Computed values

With PBE0, we obtain for monoclinic AlInPAs in Pm, no. 6 (remark: doubtful: it includes the strain energy of another functional's geometry) an energy of mixing from In2PAs and Al2PAs in the Pm structure of 10.78 meV/atom.